First-principles data

Crystal & Space group & Functional & Result \\
\hline
orthorhombic NH$_4$MgPO$_4$·6H$_2$O & Pmn2$_1$ & r2SCAN with spin–orbit coupling & spin-orbit-induced spin splitting in the valence band 3 meV; spin splitting of the conduction band 0.00 meV \\
C14H28Cu2O20 & P-1 & r2SCAN+rVV10 & θ$_{CW}$ -2.2 K \\
LaAcMgO4 & Cmcm & DFT (r2SCAN) & electron DOS effective mass 0.56 m₀; effective conduction band density of states (300 K) 1e+19 cm⁻³; splitting between the lowest and second-lowest conduction bands 1.50 eV; hole effective mass m$_h$* 1.7 m₀; m$_h$* (DOS) 5.4 m₀; effective density of states in the valence band at 300 K 3.2e+20 cm⁻³ \\
tetragonal neodymium copper antimonide (NdCuSb$_2$) & P4/nmm & DFT (r2SCAN) & unscreened Drude plasma energy 4.86 eV; lowest principal unscreened plasma frequency 1.79 eV; lowest bulk plasmon energy 14.85 eV; solar energy absorption of an opaque layer 46 %; visible light transmittance of a 10 nm film 28 %; hyperbolic bandwidth 0.30 eV \\